Calculated properties

Task: estimate the Boltzmann equation in the hybrid HSE06 result for Co4Cr2O9 (space group P321) (remark: without scattering by spins).
Answer: κL,max/κL,min at 300 K (HSE06, BTE) 1.07, smallest eigenvalue of the HSE06 κl tensor at 300 K 59.0 W m-1 K-1 and average lattice thermal conductivity at 300 K from the Boltzmann transport equation (HSE06) 60.40 W m-1 K-1

Task: estimate the Boltzmann equation in the hybrid HSE06 result for Bi2CuFeO6 (space group R3) (remark: without scattering by spins, k-mesh untested).
Answer: κL,max/κL,min at 300 K (HSE06, BTE) 1.39, lowest directional lattice thermal conductivity at 300 K from the Boltzmann transport equation with HSE06 2.55 W m-1 K-1 and HSE06 lattice thermal conductivity κ_lat at 300 K, averaged over x, y and z 3.2 W m-1 K-1

Q: What does Boltzmann equation in the hybrid HSE06 give for Ba2Cu3O5 (space group Cmmm) (remark: without scattering by spins)?
A: The κL,max/κL,min at 300 K (HSE06, BTE) is 2.14, the lowest directional lattice thermal conductivity at 300 K from the Boltzmann transport equation with HSE06 is 3.15 W m-1 K-1 and the average lattice thermal conductivity at 300 K from the Boltzmann transport equation (HSE06) is 4.99 W m-1 K-1.

Q: What does Boltzmann equation in the hybrid HSE06 give for Tl2PbVO4 (space group Pnma) (remark: without scattering by spins)?
A: The κL,max/κL,min at 300 K (HSE06, BTE) is 3.84, the lowest directional lattice thermal conductivity at 300 K from the Boltzmann transport equation with HSE06 is 0.42 W m-1 K-1 and the HSE06 lattice thermal conductivity κ_lat at 300 K, averaged over x, y and z is 0.83 W m-1 K-1.